DFT results

monoclinic CaScAuTe₃ (P2₁/m), Mn_Sc, 1-in-4 replacement / DFT (PBEsol) / lattice constant a: 7.909 Å / length of lattice vector b: 4.096 Å / lattice constant c: 9.896 Å / avg. dopant–NN distance (8 neighbors): 3.025 Å / atomic volume change ΔΩ/Ω0: -0.684 %